compound & space group & functional & remark & result \\
\hline
Sb2SeS2 & Pnma & r2SCAN + spin-orbit coupling & The undoped crystal's own electrons and holes change the coefficient by 10 μV/K or more up to 10¹⁸ per cm³ at 600 K and up to 10¹⁹ at 900 K, and the second set's often at heavier doping and lower temperature too. Those values, of which some even have their sign reversed, hang on the gap, and on giving electrons and holes the same relaxation time. r2SCAN usually makes a gap too narrow. HSE06 gives these bands a gap of 0.73 eV & intrinsic σ/τ at 300 K 0.00011 ×10¹⁸ per Ω m s; intrinsic σ/τ at 600 K 0.059 ×10¹⁸ per Ω m s; intrinsic σ/τ at 900 K 0.65 ×10¹⁸ per Ω m s \\
platinum disulfide & R-3m & HSE06 + spin-orbit coupling & - & intrinsic σ/τ at 900 K 0.00058 ×10¹⁸ per Ω m s \\